{"formula": "Ba4SbI2Cl3", "sg": "Cm", "xc": "revTPSS", "remark": "doubtful: it includes the strain energy of another functional's geometry", "mixing enthalpy with respect to C2/m Ba4SbI5 and C2/m Ba4SbCl5 [meV atom⁻¹]": 18.94}
{"formula": "MgHgZnSe3", "sg": "P3m1, trigonal", "case": "-3% equibiaxial strain in (11-20), other strain components zero", "xc": "Hartree-Fock", "lowest optical-branch frequency at the BZ center (negative for an imaginary mode) [1/cm]": 34.36}